DFT results

crystal & case & theory & remark & result \\
\hline
cluster of 5 Cu atoms on the 2×1-reconstructed Si(100) surface with one Cl adsorbed on each dimer atom & most favorable lying-down configuration & r²SCAN+rVV10 & an atom lies within the surface & min. d(Cu–Cu), intracluster 2.36 Å; nearest-neighbour distance to surface Cl 2.30 Å; net Bader charge of the cluster 0.54 e; net spin magnetisation of the cluster by Hirshfeld partitioning 0.2 μB; E$_{adh}$ (vs. isolated cluster at its as-adsorbed geometry, positive if bound) 5.75 eV \\
Cu cluster (n = 2) deposited on α-cristobalite SiO$_{2}$(101) with 4.9 Q³ (single) silanols per nm² & most favorable lying-down configuration & r²SCAN+rVV10 & may include a change of the surface itself & min. d(Cu–Cu), intracluster 2.20 Å; nearest-neighbour distance to surface O 1.94 Å; net Bader charge of the cluster 0.13 e; net spin magnetisation of the cluster by Hirshfeld partitioning 0.0 μB; E$_{adh}$ (vs. isolated cluster at its as-adsorbed geometry, positive if bound) 1.37 eV \\
Cu_5/NH-TiN(111) (full NH layer on the next N sites) & most favorable lying-down configuration & r²SCAN+rVV10 & a lower flat form between the capping groups may have been missed; an idealized termination & min. d(Cu–Cu), intracluster 2.28 Å; nearest-neighbour distance to surface H 2.35 Å; net Bader charge of the cluster -0.27 e; net spin magnetisation of the cluster by Hirshfeld partitioning 0.0 μB; E$_{adh}$ (vs. isolated cluster at its as-adsorbed geometry, positive if bound) 1.62 eV \\